Computed values

Task: estimate the r2SCAN+rVV10 result for the reaction N-H* + VO(OiPr)3 → N-VO(OiPr)2* + iPrOH (first ligand exchange) on β-Si3N4(0001) bearing 6.0 NH2 groups and 6.0 NH groups per nm² (lateral cell area of 1.50 nm²).
Answer: net Bader charge of the reacting H atom at the saddle point 0.56 e, net Bader charge of the reacting V atom at the saddle point 2.23 e and net Bader charge of the reacting O atom at the saddle point -1.19 e

Q: What does r2SCAN+rVV10 give for the reaction H(g) + CH3* → CH4(g) (abstraction by a radical) at a surface C atom on otherwise H-covered diamond(110) (a neighbouring C bears H, 1.07 nm² cell)?
A: The net Bader charge of the reacting H atom at the saddle point is -0.09 e.

Q: What does r2SCAN+rVV10 give for the reaction O-H* + AlMe2Cl → O-AlMe2* + HCl (first ligand exchange) on α-Al2O3(0001) hydroxylated to 15.3 bridging OH/nm² (lateral cell size 1.37 nm²) (remark: the saddle may be that of another motion; charges from the smooth valence density)?
A: The q_Bader(reacting H) at the TS is 0.35 e, the q_Bader(reacting Al) at the TS is 2.37 e and the q_Bader(reacting Cl) at the TS is -0.35 e.

Q: What does r2SCAN+rVV10 give for the reaction OH* + MeOH → OMe* + H2O (surface group's replacement) on hydroxylated (0001) surface of hexagonal La2O3 with 10.0 OH groups per nm² (lateral cell area of 1.20 nm²) (remark: the saddle covers only part of the step)?
A: The net Bader charge of the reacting H atom at the saddle point is 0.61 e.